Simulation summary

- tetragonal Zr₃TiCo₄Ni₄Zn₄ [I4̄2m, #121]: SevenNet-0 (machine-learned potential) (remark: doubtful: it relaxed to a cell whose proportions differ from the given one's by over 8%) S-wave velocity of the polycrystalline material 1.768 km s⁻¹, ΘD (elastic) 249.9 K
- trigonal BaSr₂S₃ [P3̄m1, #164], Ba(Sr)⁰, 24-atom simulation cell, with respect to the elemental phases: DFT (r2SCAN) defect formation energy 0.19 eV
- tetragonal SrAuP(100) [I4̄m2, #119], d_slab = 8.6 Å: hybrid DFT (HSE06) WF 3.25 eV
- tetragonal YNi₄As₂(001) [P4₂/mnm, #136], d_slab = 3.7 Å: DFT (r2SCAN) WF 4.20 eV
- Bi3InSb2Te9, sheet: HISS (remark: doubtful) ionization potential 5.73 eV
- monoclinic Pd₆CuIn₅ [C2/m, #12], V(In)⁰ (site 1 of 3), 24-atom simulation cell, with respect to the elemental phases: r2SCAN+SOC (remark: doubtful: it includes the strain energy of another functional's geometry) defect formation energy 1.73 eV
- monoclinic Pt₆Ni₂Al(001) [C2/m, #12], d_slab = 7.7 Å: hybrid DFT (HSE06) magnetic moment 0.45 μB/atom
- monoclinic ZrSeTe [P2₁/m, #11]: r2SCAN+D3(BJ) DOS within ~0.2 eV of EF 0.083 states/eV per atom
- monoclinic Ti₃Nb₂CN₄ [C2/m, #12], Hf(Ti) (next to 2 C and 4 N), x_Hf = 16.7%: SCAN (remark: doubtful: the cells may differ in a second way, such as a distortion that only some of them made, so their differences needn't come from the stated change) DOS within ~0.4 eV of EF 0.333 states/eV per atom
- orthorhombic Cu₄InSn₂Bi [Pmm2, #25]: DFT-PBEsol calculated VBM–CBM gap 0.00 eV
- cubic LaFeF₆(001) [Fm3̄m, #225], d_slab = 4.3 Å: MACE-MPA-0 (machine-learned potential) surface formation energy 0.77 J/m2
- rhombohedral Au₂CuZn₄ [R3̄m, #166], V(Zn)⁰ (13-fold site), calculated in a cell of 28 atoms: DFT (r2SCAN) DOS within ~0.4 eV of EF 0.259 states/eV per atom
- hexagonal Ba₄PdCuZn₂ [P6̄m2, #187]: hybrid DFT (HSE06) (remark: doubtful: it includes the strain energy of another functional's geometry) ΔEf -0.31 eV atom⁻¹
- trigonal Li₂ThAs₂ [P3̄m1, #164], Te(As), site fraction 1/18: DFT-PBEsol (remark: doubtful) ΔE_sub 0.00 eV
- orthorhombic NiSn₂(100) [Pnma, #62], d_slab = 10.1 Å: DFT-PBEsol WF 4.32 eV
- tetragonal HfTiPt₉In [I4/mmm, #139]: DFT (LDA) (remark: doubtful: it includes the strain energy of another functional's geometry) ΔEf -0.83 eV atom⁻¹
- Cs2PdH4 [P42/mnm], neutral Pd vacancy, 28-atom cell: hybrid DFT (HSE06) average outward breathing displacement of the defect's nearest neighbours -0.596 Å, maximum host-atom displacement 2.497 Å
- rhombohedral NaLaSe₂(101̄0) [R3̄m, #166], d_slab = 12.5 Å: DFT-PBEsol EA 2.98 eV
- tetragonal MgCu₂F₈ [I422, #97], Zn(Cu), site fraction 1/8: PBEsol+U net magnetic moment of the simulation cell (spin only) 1 μB, largest atomic spin magnetic moment 0.194 μB
- TiNb4Mo5 [P4/mmm], (110) surface, 4.5 Å film: DFT (r2SCAN) surface formation energy 2.67 J/m2
- Bi2Te3-type In₂Te₃: HSE12s DOS within ~0.4 eV of EF 0.225 states/eV per atom
- monoclinic Rb₂K₂HClBr₂ [P2/m, #10]: DFT-PBEsol (remark: doubtful) hole effective mass (harmonic mean over directions) 3.652 m_0
- hexagonal Zr₄AuSnC₂ [P6̄m2, #187], Pd(Au), site fraction 1/4: hybrid DFT (HSE06) (remark: doubtful: it includes the strain energy of another functional's geometry) ΔE_sub -0.26 eV
- xifengite (Fe₅Si₃): DFT-PBEsol DOS within ~0.4 eV of EF 0.925 states/eV per atom, degree of spin polarisation around EF -31.90 %, largest atomic spin magnetic moment 1.680 μB; vs lab value: ordered moment = 1.55 μB (Mn5Si3 type, for Fe, other of two inequivalent Fe sites)